Calculated properties

wurtzite InN (P6₃mc, no. 186), calcium dopant on an indium site
functional: DD-RSH-CAM
r_min(Ca–N), charge state q = 0: 2.28 angstrom
displacement of Ca from the lattice site in charge state 0: 0.09 angstrom
r_min(Ca–N), charge state q = -1: 2.28 angstrom
displacement of Ca from the lattice site in charge state -1: 0.01 angstrom